| Formula | System | Method | Remark | Result |
|---|---|---|---|---|
| the reaction SiCH3* → CH3* + Si* on Si/Ti-terminated Ti5Si3(0001) | - | rev-vdW-DF2 | the program warned about an electronic state; the barrier may be too low, as DFT didn't follow the whole path | breaking C-Si bond distance at the TS 2.85 Å; ν_imag of the transition state (magnitude, slab frozen) 122 cm⁻¹; ZPE correction to the forward barrier -0.07 eV |
| the reaction SiH3CH3* → CH3* + SiH3* on Ni-terminated δ-Ni2Si(100) (axes b < a < c) precovered with 5.7 Cl per nm² | 1.05 nm² cell | rev-vdW-DF2 | the layer rearranges into a higher form than its reference, and a lower one may exist; the barrier may be too low, as DFT didn't follow the whole path | breaking C-Si bond distance at the TS 2.14 Å; ν_imag of the transition state (magnitude, slab frozen) 65 cm⁻¹; transition-state net Bader charge of the adsorbate 0.15 e; ZPE correction to the forward barrier 0.00 eV |
| the reaction SiFCH3* → CH3* + SiF* on Mo/Si-terminated tetragonal MoSi2(110) | - | rev-vdW-DF2 | - | breaking C-Si bond distance at the TS 2.49 Å; ν_imag of the transition state (magnitude, slab frozen) 189 cm⁻¹; transition-state net Bader charge of the adsorbate -0.61 e; ZPE correction to the forward barrier -0.02 eV |
| dissociation step SiH₃CH₃(ad) → CH₃(ad) + SiH₃(ad) on Co/Si-terminated CoSi(100) precovered with 13.7 × 10¹⁴ Si atoms/cm² | 1.17 nm² surface supercell | rev-vdW-DF2 | - | breaking C-Si bond distance at the TS 2.28 Å; ν_imag of the transition state (magnitude, slab frozen) 457 cm⁻¹; transition-state net Bader charge of the adsorbate -0.14 e; ZPE correction to the forward barrier -0.06 eV |
| SiH₃CH₃* → CH₃* + SiH₃* on silicon-terminated C54-TiSi₂(111) with 10.3 preadsorbed Cl/nm² | 1.36 nm² surface supercell | rev-vdW-DF2 | the layer has a lower arrangement that the search missed; the barrier may be too high, as the path starts above the reactants' lowest state; the surface itself rearranges; counts from the reactant's rearranged layer; the top may be too high, as its layer is in a higher form than the reactant's; may include a further rebuilding of the surface | breaking C-Si bond distance at the TS 2.42 Å; ν_imag of the transition state (magnitude, slab frozen) 350 cm⁻¹; transition-state net Bader charge of the adsorbate -0.13 e; ZPE correction to the forward barrier -0.01 eV |
| elementary step SiICH₃(ad) → CH₃(ad) + SiI(ad) on HfSi(210) terminated by Si atoms (axis order b < c < a) | - | rev-vdW-DF2 | - | breaking C-Si bond distance at the TS 2.71 Å; ν_imag of the transition state (magnitude, slab frozen) 151 cm⁻¹; transition-state net Bader charge of the adsorbate -0.78 e; ZPE correction to the forward barrier -0.08 eV |